Simulation summary

| compound | case | functional | remark | length of the shortest adsorbate-to-surface O-Al bond [Å] |
|---|---|---|---|---|
| N2O adsorbed on bare NiAl(110) | coverage 1.08 per nm², intact | rev-vdW-DF2 | at best metastable, as a reacted form is lower in r2SCAN+rVV10 | 1.83 |